When a 2D slab of CuAlI4 (copper aluminum iodide) is calculated with PBE+D3(BJ), the ionization energy is 4.72 eV. When WReS2Se2 (P-6m2) is calculated with PBE+D3(BJ), the average volume per atom is 18.2 Å3/atom. We ran DFT (PBEsol) on tantalum (Im-3m) and found that its calculated bandgap energy is 0.00 eV. In experiments on it, the band gap is 0 eV (a metal, no gap). When ZrHf2O6 (C222) (on the lattice of GeHf2O6) is calculated with DFT (PBE), the calculated E_g (direct) is 4.572 eV. When Sr3Ru2SnO9 (P4/mmm) is calculated with DFT (PBE) (remark: doubtful), the maximum spin magnetic moment on a single atom is 1.416 μ_B. When ZrSi5N8 (I-4) is calculated with PET-OMat-S (machine-learned potential) (remark: without LO-TO splitting), the top zone-centre optical mode is 939 cm-1. When SrCaNb2O6 (strontium calcium niobium oxide) (Imm2) is calculated with LDA+U, the N(E) within ~0.2 eV of E_F is 0.289 states/eV per atom. We ran DFT (PBEsol) on ZrMo2Cr (P2/m) and found that its ⟨d_NN⟩ (Zr site, 14-fold coordination) is 2.919 Å.